Simulation summary

| Formula | Symmetry | System | measured | Theory | Remark | Result |
|---|---|---|---|---|---|---|
| Er | Fm-3m | -0.8% uniaxial strain along [001] | unstrained Er (hcp, P63/mmc): ordered moment 9 μB (for Er, neutron diffraction) | r2SCAN+D4 | - | density of states within about 0.2 eV of the Fermi level 4.955 states/eV per atom; spin polarisation near the Fermi level -71.38 %; largest spin moment on one atom 2.679 μB |
| ZrWN2 | P-6m2 | - | - | MS2 | - | density of states within about 0.2 eV of the Fermi level 0.383 states/eV per atom; mean Fermi velocity 6.310 10⁵ m/s |
| Zr4CoAu | I422 | - | - | PBE | - | density of states within about 0.2 eV of the Fermi level 1.289 states/eV per atom |
| ZrSnSe4 | - | free-standing 2D crystal, in-plane ε_xx = ε_yy = +2% | - | PW91 | - | density of states within about 0.2 eV of the Fermi level 0.259 states/eV per atom; energy relative to the unstrained cell 7.026 meV/atom; mean in-plane stress, positive in tension 1.242 N/m |
| ordered HfSSe0.5Te0.5 | P3m1 | (0001) in-plane biaxial strain of +2.4%, no out-of-plane cell relaxation | - | PBE+D3(BJ) | doubtful | density of states within about 0.2 eV of the Fermi level 0.263 states/eV per atom |
| SrZrSe3 | P63/mmc | - | - | PBEsol | doubtful | density of states within about 0.2 eV of the Fermi level 0.275 states/eV per atom |
| InCuH2O2 | C2 | - | - | AM05 | - | density of states within about 0.2 eV of the Fermi level 0.038 states/eV per atom |
| CuZnS2 | P-4m2 | - | - | r2SCAN | - | density of states within about 0.2 eV of the Fermi level 0.673 states/eV per atom; mean Fermi velocity 3.252 10⁵ m/s |
| NiHI | P6_3/mmc | under uniaxial strain of +0.75% in the [0001] direction | - | LDA | doubtful | density of states within about 0.2 eV of the Fermi level 0.510 states/eV per atom |
| NbCrGe | P3m1 | - | - | PW91 | - | density of states within about 0.2 eV of the Fermi level 0.748 states/eV per atom; mean Fermi velocity 3.198 10⁵ m/s |
| NbAlB4 | Pmmm | - | - | r2SCAN+rVV10 | - | density of states within about 0.2 eV of the Fermi level 0.205 states/eV per atom |
| InGaSbAs3 | P3m1 | on the lattice of InGaAlAs3 | - | PBE+D3 | - | density of states within about 0.2 eV of the Fermi level 0.473 states/eV per atom |